Simulation summary

TaPt$_{2}$Pd (100) [Pmmn], 13.6 Å thick layer by r²SCAN+SOC → surface energy 2.02 J/m2
Ba$_{3}$Al$_{2}$GeSi (100) [Imm2], 10.7 Å thick layer by LDA (remark: doubtful: it includes the strain energy of another functional's geometry) → surface energy 1.00 J/m2
HfRhCuAl (110) [F$\bar{4}$3m], 6.6 Å thick layer by r2SCAN → surface energy 1.77 J/m2
CaMgLa$_{2}$ (110) [P4/mmm], 11.3 Å thick layer by HSE03+SOC (remark: doubtful: it includes the strain energy of another functional's geometry) → surface energy 0.70 J/m2